When SiGeC₄N₈ [P4̄3m] is calculated with PBE, the total (electronic + ionic) dielectric constant is 5.
We ran PBEsol on Zn₂CdMgO₄ [Amm2] (remark: doubtful) and found that its total (electronic + ionic) dielectric constant is 9.
We ran r2SCAN on Al₃BP₄ [P4̄3m] and found that its total (electronic + ionic) dielectric constant is 10.
When Be₃Te₂S [Cc] is calculated with PBEsol, the total (electronic + ionic) dielectric constant is 9.
We ran PBEsol on InAl₂ScO₆ [R3] and found that its total (electronic + ionic) dielectric constant is 14.
Measurements on AgCl (Fm-3m) find a static permittivity of 11.2 (293 K, at 10 kHz). We ran PBE on B1 silver(I) chloride and found that its total (electronic + ionic) dielectric constant is 15.
When CABB [Fm3̄m] is calculated with PBEsol, the total (electronic + ionic) dielectric constant is 15.
Experiment gives HfO2 (phase not stated) a static permittivity of 25 (gate dielectric). We ran PBE on hafnia [P4₂/nmc] and found that its total (electronic + ionic) dielectric constant is 179.
We ran PBE on TiSi2O6 [C2] and found that its total (electronic + ionic) dielectric constant is 6.
When ZnSiN2 [P3m1] is calculated with PBEsol (remark: doubtful), the total (electronic + ionic) dielectric constant is 11.
When cesium hexachloropalladate(IV) [Fm3̄m] is calculated with PBEsol, the total (electronic + ionic) dielectric constant is 6.
When InBN₂ [P3m1] is calculated with PBEsol (remark: doubtful), the total (electronic + ionic) dielectric constant is 24.